Computed values

scalar-relativistic CCSD(T) run on an isolated pair of neutral Na and Hg atoms, lowest electronic state found, relative to the separate atoms (remark: not checked against measurements) finished: two-body interaction energy at 0.5 Å separation = 1336.4 eV, two-body interaction energy at 0.6 Å separation = 746.8 eV, two-body interaction energy at 0.7 Å separation = 442.4 eV, two-body interaction energy at 0.9 Å separation = 176.6 eV, two-body interaction energy at 1 Å separation = 115.8 eV, two-body interaction energy at 1.1 Å separation = 76.56 eV
r2SCAN+rVV10//rev-vdW-DF2 run on loss of one H atom from adsorbed CH3CHC to the Mo(321) surface, leaving CH2CHC* and H* (remark: the same calculation in rev-vdW-DF2 missed its lab check) finished: activation barrier relative to the adsorbed reactant = 0.18 eV
DFT (PBEsol) run on Os adatom on CsCl-structured OsAl(100) with Al termination, without reconstruction, thermodynamically most stable termination (remark: the same calculation in r2SCAN missed its lab check on pure metals' adatoms) finished: diffusion barrier Em = 1.63 eV, E_f + Em, stoichiometric, 300 °C = 3.79 eV
HSE06 ΔSCF on r2SCAN+rVV10 geometries run on fully H-covered Si(111) (one terminal H per top Si), Mo atom (in Cl2HMoO2; bonded to 2 O, H and 2 Cl, and to Si of the surface) of reacted MoO2Cl2 (split into Cl2MoO (on H and Si) and O (on Si)), coverage = 0.87/nm2 (remark: not checked against measurements; other products may be lower; less sure, as electrons probably drifted into a level that the hole pulls down; less sure for a transition metal in a compound) finished: Mo 3d5/2 binding energy minus that of Mo coordinated by 2 O and 2 Cl in gas-phase MoO2Cl2 = -5.18 eV
DFT (r2SCAN) run on 4H-SiC in P63mc, N on C's site next to interstitial O, 4H polytype, charge -1, on the C site with 4 Si at 1.89 Å (remark: such values missed their lab check) finished: mean C 1s BE shift vs. defect-free bulk in the initial-state approximation (2 atoms 2.7 Å from the defect centre, lower-valued of 2 groups at this distance) = -1.14 eV, carbon 1s initial-state chemical shift in binding energy, referenced to the perfect lattice and averaged over the 2 atoms in the higher-valued of 2 distinct sets lying 2.7 Å from the centre of the defect = -0.59 eV, initial-state ΔBE(C 1s) vs. defect-free crystal (single atom at r = 3.6 Å from defect center) = -0.61 eV, initial-state ΔBE(C 1s) vs. defect-free crystal (single atom at r = 3.8 Å from defect center) = -0.32 eV, initial-state ΔBE(C 1s) vs. defect-free crystal (single atom at r = 4.6 Å from defect center) = -0.60 eV
r2SCAN + dilute-defect thermodynamics run on Hf2Si in I4/mcm, #140, hafnium self-interstitial (Hf_i) (remark: not checked against measurements) finished: effective defect formation energy in the stoichiometric compound at low temperature = 7.71 eV
B3LYP-D4/C-PCM with no outer waters run on aqueous-phase [Cr(HO2)(H2O)5]2+, octahedral, quartet, ligand bound by 1 O, protonated at O; ligand, in any protonation state: peroxide finished: O–H bond length for the most positively charged H = 0.973 Å, zero-point energy = 377.6 kJ/mol, CN(Cr) = 6
r2SCAN ΔSCF on r2SCAN+rVV10 geometries run on clean AlN(10-10) surface, Cl atom (bonded to Al of the surface) of reacted SiCl4 (split into Cl3Si (on Al and N) and Cl (on Al)), coverage = 1.08/nm2 (remark: its lab check passed, but had no case like this; other products may be lower) finished: Cl 2p3/2 binding energy (referenced to the vacuum level of the adsorbate-free surface, calibrated to one measured line) = 203.56 eV
RPBE run on Pd_ML/Cu(111) (pseudomorphic) (remark: the added element's arrangement is assumed) finished: WF = 4.9 eV
ωB97M-V//ωB97X-D3(BJ) run on gaseous Mn(OH)(CO)3, name: tricarbonyl(hydroxo)manganese (remark: not checked against measurements; the double hybrid and the other functionals disagree) finished: VIE = 8.69 eV, electron affinity at the fixed neutral geometry = 0.81 eV, adiabatic EA = 1.34 eV, negative-ion vertical detachment energy = 1.86 eV
RPBE at r2SCAN's lattice run on zinc-blende ZnSe in F-43m, #216, complex formed by a selenium-site vacancy and interstitial hydrogen (V_Se–H_i), charge +1, C2v symmetry, local vibrational mode: the 3rd highest of 3, a bend or wag of H across its bonds to Zn and Zn finished: harmonic vibrational frequency (64-site supercell, single k-point) = 564 1/cm
DFT (r2SCAN) run on amorphous In-Ga-Zn-O (In:Ga:Zn = 3:1:2), Ga atom (bonded to 4 O at 1.80 to 1.95 Å), quenched, defect-free, sample ID 7 (remark: such values missed their lab check; a learned potential made the glass) finished: nuclear quadrupole coupling constant C_Q of ⁷¹Ga = 22.5 MHz, quadrupolar asymmetry parameter ηQ = 0.56
PBE0-D3(BJ)//ωB97X-D3(BJ) run on gaseous CoF4, name: cobalt tetrafluoride (remark: not checked against measurements; the double hybrid and the other functionals disagree; a ground state's spin is unsure) finished: adiabatic IP = 14.10 eV
DFT (PBEsol) run on BaPd2Sb2 in P4/nmm, #129, r2SCAN-optimized geometry finished: average Fermi velocity = 5.56 ×10⁵ m/s
r2SCAN+rVV10 run on Ir(111) with 1/4 ML of substitutional Mn in the topmost layer (remark: the added element's arrangement is assumed) finished: WF = 5.4 eV
a collision-limit estimate on PBE0-D3(BJ) run on gas-phase reaction SeH(OH) → SeH + OH (remark: not checked against measurements) finished: log₁₀ of the upper-bound high-pressure-limit rate coefficient in s⁻¹ at 200 °C = -11.2, log₁₀ of the upper-bound high-pressure-limit rate coefficient in s⁻¹ at 300 °C = -6.4, log₁₀ of the upper-bound high-pressure-limit rate coefficient in s⁻¹ at 400 °C = -3.0